First-principles data

Formula; Symmetry; Functional; Remark; Formation energy [eV per atom]; measured
B8CdMg3; P6/mmm; RPA@r²SCAN; -; 0.0; -
Cu3HfS2Se2; Cmm2; r²SCAN+SOC; -; -0.7; -
Bi2GeS5Sn; R3m; DFT-LDA; doubtful: it includes the strain energy of another functional's geometry; -0.4; -
Mg3YZn4; P4/mmm; DFT-LDA; doubtful: it includes the strain energy of another functional's geometry; -0.1; -
AgAu2O6Pd3; P2/m; MACE-MPA-0 (machine-learned potential); -; -0.4; -
GaIrSrZn; R3m; TM; doubtful: it includes the strain energy of another functional's geometry; -0.3; -
Ag3LiPd2Y6; I4mm; DFT-LDA; -; -0.5; -
AlGa2N2Sb; Cm; r²SCAN; -; -0.4; -
GaLiPdTi; F-43m; RPA@r²SCAN; -; -0.6; -
Ca6Ni3Pd2Rh; Immm; PET-OMat-S (machine-learned potential); -; -0.2; -
CdSe; P3221; PET-MAD-S 1.6+D3(BJ) (machine-learned potential); -; -0.7; CdSe (α, P63mc): formation enthalpy = -147.7 kJ/mol (298.15 K, second-law evaluation, Knudsen effusion vapour pressure)
CuH2Zr2; I4/mmm; vdW-DF2; -; -0.3; -
MgN2Sc2Y4Zn; I4/mmm; vdW-DF-C09; -; -1.0; -
AlAsGa2P2; I-4m2; PET-OMAD-S (machine-learned potential); -; -0.4; -
Br5Rb2STa; I4mm; r²SCAN+rVV10; -; -1.7; -
In2NiPd; P4/mmm; GGA-PBEsol; -; -0.3; -
AlInN4Sc2; Cmmm; HSE; doubtful: it includes the strain energy of another functional's geometry; -1.2; -
As2Ba2CuNi; P-6m2; GGA-PBEsol; -; -0.7; -
AlTe2Y; Pm; PET-MAD-S 1.6 (machine-learned potential); -; -1.1; -
Al5HfTaTi; P4/mmm; HSE; -; -0.4; -
Al2BaTe4; Cccm; DFT-LDA; doubtful: it includes the strain energy of another functional's geometry; -0.9; -
CaGeZn; P4/nmm; PET-MAD-S 1.6 (machine-learned potential); -; -0.6; -
PtRhVW; Pmmm; revTPSS; -; -0.4; -
GaMgTiZn; Pmmm; SCAN+rVV10; -; -0.3; -
YSn3As4; Pm-3m; DFT-LDA; -; -0.4; -
EuScZn4; Pmmm; HSE; -; -0.2; -
AlAs2GaInSb; Cm; HSE; -; -0.3; -
Pd2AuIn2; P3m1; r²SCAN; -; -0.5; -
CdInPS; R3m; DFT-LDA; doubtful: it includes the strain energy of another functional's geometry; -0.4; -
AgCl6KSn; P312; HSE; -; -1.2; -
LaMg6Sc; P4/mmm; BLYP; -; -0.1; -
BrHIY; P63mc; DFT-LDA; -; -1.7; -